Task: estimate the r2SCAN+rVV10 result for Rb2Sc2NpS6 in C2/m.
Answer: electrons per atom (filled shells, S 3p) 4.8 and band centre from the valence band top (filled shells, S 3p) -2.03 eV

Task: estimate the r2SCAN+U+rVV10 result for (NH<sub>4</sub>)<sub>2</sub>Mn<sub>3</sub>(P<sub>2</sub>O<sub>7</sub>)<sub>2</sub>·2H<sub>2</sub>O in P2<sub>1</sub>/c, monoclinic.
Answer: electrons per atom (filled shells, N 2p) 4.2, band centre from the valence band top (filled shells, N 2p) -8.29 eV, electrons per atom (filled shells, H 1s) 0.4, band centre from the valence band top (filled shells, H 1s) -8.44 eV, electrons per atom (filled shells, Mn 3d) 5.2 and band centre from the valence band top (filled shells, Mn 3d) -2.01 eV

Q: What does DFT (r2SCAN) give for CrScZnS<sub>4</sub> in Imma, orthorhombic?
A: The electrons per atom (filled shells, Zn 3d) is 10, the band centre from the valence band top (filled shells, Zn 3d) is -6.49 eV, the electrons per atom (filled shells, Sc 3d) is 1.6, the electrons per atom (filled shells, Cr 3d) is 4.6, the band centre from the valence band top (filled shells, Cr 3d) is -2.03 eV and the electrons per atom (filled shells, S 3p) is 4.9.

Q: What does DFT (r2SCAN) give for Bi<sub>3</sub>Ni<sub>3</sub>VMg<sub>2</sub> in Cc, monoclinic?
A: The electrons per atom (filled shells, V 3d) is 3.8, the band centre from the valence band top (filled shells, V 3d) is -1.84 eV, the electrons per atom (filled shells, Ni 3d) is 9.0, the band centre from the valence band top (filled shells, Ni 3d) is -2.03 eV, the electrons per atom (filled shells, Bi 6s) is 1.8 and the band centre from the valence band top (filled shells, Bi 6s) is -11.66 eV.

Task: estimate the r2SCAN+rVV10 result for C<sub>12</sub>H<sub>13</sub>NO<sub>8</sub> in P-1, triclinic.
Answer: electrons per atom (filled shells, C 2p) 2.5, band centre from the valence band top (filled shells, C 2p) -4.78 eV, electrons per atom (filled shells, H 1s) 0.6, band centre from the valence band top (filled shells, H 1s) -5.61 eV, electrons per atom (filled shells, O 2p) 4.7 and band centre from the valence band top (filled shells, O 2p) -3.22 eV

Task: estimate the DFT (r2SCAN) result for the lanthanum palladium oxide LaPdO3 in R-3c.
Answer: electrons per atom (filled shells, La 5d) 1.1, band centre from the Fermi level (filled shells, La 5d) -4.20 eV, electrons per atom (filled shells, La 4f) 0.2, band centre from the Fermi level (filled shells, La 4f) -3.33 eV, electrons per atom (filled shells, Pd 4d) 8.2 and band centre from the Fermi level (filled shells, Pd 4d) -3.77 eV

Q: What does DFT (r2SCAN) give for Sr2BeHfS5 in Cmc21?
A: The electrons per atom (filled shells, Hf 5d) is 2.5, the electrons per atom (filled shells, S 3p) is 5.0 and the band centre from the valence band top (filled shells, S 3p) is -2.07 eV.

Q: What does DFT (r2SCAN) give for Pa2AsN2 in P-3m1?
A: The electrons per atom (filled shells, Pa 6d) is 2.1, the band centre from the Fermi level (filled shells, Pa 6d) is -4.20 eV, the electrons per atom (filled shells, Pa 5f) is 1.6, the band centre from the Fermi level (filled shells, Pa 5f) is -2.36 eV, the electrons per atom (filled shells, As 4s) is 1.4 and the band centre from the Fermi level (filled shells, As 4s) is -10.70 eV.

Task: estimate the DFT (r2SCAN) result for Bi<sub>2</sub>AuPd<sub>2</sub> in P4/mbm, tetragonal.
Answer: electrons per atom (filled shells, Bi 6p) 3.1 and band centre from the Fermi level (filled shells, Bi 6p) -3.59 eV

Task: estimate the DFT (r2SCAN) result for RaHfAs<sub>2</sub>O<sub>8</sub> in C2/m, monoclinic.
Answer: electrons per atom (filled shells, O 2p) 5.0 and band centre from the valence band top (filled shells, O 2p) -1.97 eV

Q: What does r2SCAN+rVV10 give for ScGdCs<sub>2</sub>Se<sub>4</sub> in P-3m1, trigonal?
A: The electrons per atom (filled shells, Se 4p) is 4.9 and the band centre from the valence band top (filled shells, Se 4p) is -1.57 eV.

Q: What does DFT (r2SCAN) give for BaNdInO4 in P21/c?
A: The electrons per atom (filled shells, Ba 5p) is 5.9, the band centre from the valence band top (filled shells, Ba 5p) is -10.76 eV, the electrons per atom (filled shells, Nd 5d) is 1.3, the band centre from the valence band top (filled shells, Nd 5d) is -2.11 eV, the electrons per atom (filled shells, In 5s) is 0.5 and the band centre from the valence band top (filled shells, In 5s) is -4.80 eV.

Task: estimate the r2SCAN+rVV10 result for ReNClF<sub>5</sub> in P2<sub>1</sub>/m, monoclinic.
Answer: electrons per atom (filled shells, F 2p) 5.5 and band centre from the valence band top (filled shells, F 2p) -3.52 eV

Task: estimate the DFT (r2SCAN) result for Au<sub>6</sub>AgSb in Fmmm, orthorhombic.
Answer: electrons per atom (filled shells, Sb 5p) 3.5 and band centre from the Fermi level (filled shells, Sb 5p) -4.34 eV

Task: estimate the r2SCAN+rVV10 result for Rb2TlAg2Br7 in I4/mmm.
Answer: electrons per atom (filled shells, Rb 4p) 6.0, band centre from the Fermi level (filled shells, Rb 4p) -9.94 eV, electrons per atom (filled shells, Tl 6s) 2.0, band centre from the Fermi level (filled shells, Tl 6s) -3.97 eV, electrons per atom (filled shells, Tl 6p) 0.7 and electrons per atom (filled shells, Ag 4d) 9.6

Task: estimate the DFT (r2SCAN) result for SrHfPt in P4/nmm.
Answer: electrons per atom (filled shells, Hf 5d) 3.2, band centre from the Fermi level (filled shells, Hf 5d) -2.36 eV, electrons per atom (filled shells, Pt 5d) 8.9 and band centre from the Fermi level (filled shells, Pt 5d) -3.98 eV

Task: estimate the DFT (r2SCAN) result for GaMn<sub>6</sub>Ge in P-6m2, hexagonal.
Answer: electrons per atom (filled shells, Ge 4s) 1.5, band centre from the Fermi level (filled shells, Ge 4s) -9.56 eV, electrons per atom (filled shells, Ge 4p) 3.5 and band centre from the Fermi level (filled shells, Ge 4p) -4.05 eV

Task: estimate the DFT (r2SCAN) result for Ir<sub>2</sub>Ca<sub>3</sub>Si<sub>3</sub> in Pnma, orthorhombic.
Answer: electrons per atom (filled shells, Ir 5d) 8.2, band centre from the Fermi level (filled shells, Ir 5d) -3.42 eV, electrons per atom (filled shells, Si 3p) 3.3 and band centre from the Fermi level (filled shells, Si 3p) -3.06 eV

Task: estimate the DFT (r2SCAN) result for La2Pd3PtAl4 in P-4m2.
Answer: electrons per atom (filled shells, Pt 5d) 9.0, band centre from the Fermi level (filled shells, Pt 5d) -3.79 eV, electrons per atom (filled shells, Al 3p) 2.0 and band centre from the Fermi level (filled shells, Al 3p) -2.77 eV

Task: estimate the r2SCAN+rVV10 result for Au<sub>6</sub>Cs<sub>4</sub>Se<sub>5</sub> in P31m, trigonal.
Answer: electrons per atom (filled shells, Cs 5p) 6.0, band centre from the valence band top (filled shells, Cs 5p) -8.19 eV, electrons per atom (filled shells, Au 5d) 9.6, band centre from the valence band top (filled shells, Au 5d) -3.01 eV, electrons per atom (filled shells, Se 4p) 4.8 and band centre from the valence band top (filled shells, Se 4p) -2.30 eV

Task: estimate the DFT (r2SCAN) result for InPtNiZr in F-43m, cubic.
Answer: electrons per atom (filled shells, In 5s) 1.2, band centre from the Fermi level (filled shells, In 5s) -6.85 eV, electrons per atom (filled shells, In 5p) 2.5 and band centre from the Fermi level (filled shells, In 5p) -3.59 eV

Q: What does DFT (r2SCAN) give for InMn<sub>2</sub>C in P6<sub>3</sub>/mmc, hexagonal?
A: The electrons per atom (filled shells, C 2p) is 3.4 and the band centre from the Fermi level (filled shells, C 2p) is -5.33 eV.

Q: What does DFT (r2SCAN) give for CuTl<sub>2</sub>AsO<sub>4</sub> in P2<sub>1</sub>, monoclinic?
A: The electrons per atom (filled shells, As 4s) is 0.6, the band centre from the valence band top (filled shells, As 4s) is -9.58 eV, the electrons per atom (filled shells, As 4p) is 1.2, the band centre from the valence band top (filled shells, As 4p) is -6.10 eV, the electrons per atom (filled shells, O 2p) is 4.9 and the band centre from the valence band top (filled shells, O 2p) is -3.93 eV.

Q: What does DFT (r2SCAN) give for Ru<sub>2</sub>LaP in Cmcm, orthorhombic?
A: The electrons per atom (filled shells, P 3p) is 3.4 and the band centre from the Fermi level (filled shells, P 3p) is -4.87 eV.